Computed values

| Compound | Space group | Functional | Root-mean-square displacement of Ag along one axis at 298 K [Å] | Root-mean-square displacement of Mn along one axis at 298 K [Å] | Root-mean-square displacement of Ga along one axis at 298 K [Å] | Root-mean-square displacement of Se along one axis at 298 K [Å] |
|---|---|---|---|---|---|---|
| Ag$_2$MnGaSe$_4$ | I$\bar{4}$ | r2SCAN+rVV10 | 0.182 | 0.139 | 0.136 | 0.142 |